DFT results

Calculations on CaHf4Se8 (space group R-3m) with r²SCAN+rVV10 yield a volume-normalized absorption cross section of a small nanosphere in water (400–700 nm) of 11 μm²/μm³ and a volume-normalized absorption cross section of a small nanosphere in water (700–1350 nm) of 12 μm²/μm³.